Computed values

According to MS-B86bl, Fe<sub>6</sub>IrRh<sub>2</sub>Au<sub>3</sub> (C2/m, No. 12) (remark: doubtful: it includes the strain energy of another functional's geometry) has an E<sub>mix</sub> (ref. Fe<sub>2</sub>RhAu and Fe<sub>2</sub>IrAu, both P4/mmm) of -4.068 meV atom⁻¹.